SrCa5Ga4P8 (space group C2) was studied in DFT-PBEsol, where its hole mass (harmonic mean over directions) equals 0.285 m_e and its energy of mixing from Sr3Ga2P4 and Ca3Ga2P4 in the C2/c structure equals 15.45 meV/atom.